We ran r2SCAN on HfZr2In3 (space group Cmmm) and found that its real part ε_1 of the complex permittivity for 633 nm light is 3.2 and its imaginary part of the dielectric function at 633 nm is 18. We ran r2SCAN on Zr5RuRh4 (space group P4/mmm) and found that its real part ε_1 of the complex permittivity for 633 nm light is -1.4 and its imaginary part of the dielectric function at 633 nm is 12.